RPBE-D3//r²SCAN+rVV10 gives HfCp(NMe2)3 adsorbed on hydroxylated monoclinic HfO2(-111), with 2.3 terminal OH, 2.3 bridging OH and 2.3 H2O per nm² (coverage 0.76 per nm², intact) (remark: not checked against measurements) an adsorption energy, negative when adsorption is favourable of -1.05 eV.